crystal  space group  case  experiment  functional  remark  result
Ca8PtIn2  C2/m  (001) surface, 6.7 Å film  -  DFT (PBEsol)  -  density of states within about 0.2 eV of the Fermi level 1.132 states/eV per atom
InGaAs2  P-4m2  (100) surface plane, d_slab = 14.5 Å  -  AM05  doubtful: it includes the strain energy of another functional's geometry  surface energy 0.54 J/m2
IrGe  Pnma  -  -  DFT (PBEsol)  -  density of states within about 0.2 eV of the Fermi level 0.580 states/eV per atom
trigonal GeSb4Te7  -  substitutional Pd on the Sb site (site 2 of 2), sublattice concentration 1/16  -  DFT (LDA)  doubtful: it includes the strain energy of another functional's geometry  substitution energy 0.21 eV
MoSi2-type Ti2Pd  I4/mmm  substitutional vanadium on the Pd site, sublattice concentration 1/9  -  DFT (r2SCAN)  -  density of states within about 0.4 eV of the Fermi level 0.765 states/eV per atom; spin polarisation near the Fermi level -5.58 %; net spin moment of the cell 3.637 μB; largest spin moment on one atom 2.335 μB
Hf3S2Se2Te2  C2  2D slab, 1 ML  -  rev-vdW-DF2  -  ionization energy 5.45 eV
Pt3Li  R-3m  -  -  DFT (PBEsol)  -  volume 14.0 Å³/atom
Sr2GeF8  C2/m  -  -  DFT (r2SCAN)  -  volume 14.8 Å³/atom
GeSi2  P63/mmc  substitutional Ga on the Ge site, sublattice concentration 1/12  -  rSCAN  doubtful: it includes the strain energy of another functional's geometry  substitution energy 0.19 eV
CuBiSeTe  R-3m  -  -  r²SCAN+D3(BJ)  -  energy of formation -0.20 eV/atom
Mn2NiPtS4O16  C2/m  -  -  DFT (r2SCAN)  doubtful: a missing or small moment may come from starting with too little spin, or none  net moment 0.50 μB/atom
L21 Co2MnGa  -  -  ordered moment 3 μB (L21, for Mn)  DFT (LDA)  -  density of states within about 0.4 eV of the Fermi level 0.741 states/eV per atom; spin polarisation near the Fermi level 61.77 %; largest spin moment on one atom 2.518 μB
TeAsCl  P63mc  -  -  HSE06+D3(BJ)  -  mean electron mass 0.21 m_e
Nb2Mo4IrAl  Pm  -  -  HSE03  -  density of states within about 0.4 eV of the Fermi level 0.853 states/eV per atom
Sn4Se3S2  Cm  -  -  PBEsol+D3(BJ)  -  density of states within about 0.4 eV of the Fermi level 0.431 states/eV per atom
Ta2MoRh9  P4/mmm  neutral Mo vacancy, 48-atom cell  -  BEEF-vdW  -  density of states within about 0.4 eV of the Fermi level 0.715 states/eV per atom
Cs2Na3Br5  C2/m  -  -  PET-OMat-S+D3(BJ) (machine-learned potential)  -  volume 34.4 Å³/atom
Ta4Mo3  R-3m  Hf substituting for Ta (site 1 of 2), 1 in 16  -  DFT (r2SCAN)  -  density of states within about 0.4 eV of the Fermi level 0.800 states/eV per atom
NbPtGe  P21/m  (010) surface plane, d_slab = 3.9 Å  -  MACE-MPA-0 (machine-learned potential)  -  surface energy 1.53 J/m2
In2SbTe  P4/mmm  (110) surface plane, d_slab = 6.1 Å  -  MACE-MPA-0 (machine-learned potential)  -  surface energy 0.17 J/m2
Mo5WGe6Si6  Amm2  -  -  DFT (r2SCAN)  -  energy of formation -0.23 eV/atom
Co3NiSi8  P4/mmm  Al substituting for Co (site 1 of 2), 1 in 12  -  DFT (r2SCAN)  -  density of states within about 0.4 eV of the Fermi level 0.204 states/eV per atom
Cs2MgPb  Cmcm  neutral Pb vacancy, 32-site supercell  -  r²SCANh  doubtful: a hybrid seldom loses a moment, so this one has probably kept a false state from its start  calculated widest gap near the Fermi level 0.357 eV; calculated gap between filled and empty levels 0.357 eV; net spin moment of the cell 0.000 μB; largest spin moment on one atom 0.000 μB
Cd3S2Te  Cm  neutral S vacancy (site 1 of 4), relative to the pure elements, supercell of 36 atoms  -  PET-MAD-S 1.6 (machine-learned potential)  -  defect formation energy 3.08 eV